Computed values

Within LDA, B$_2$NP in R3m, no. 160 (remark: without LO-TO splitting) is found to have a maximum zone-center phonon frequency (no LO-TO splitting) of 1006 cm-1. Within LDA, InN$_6$Y$_5$ in C2/m, no. 12 is found to have a volume per atom of 13.7 A^3/atom.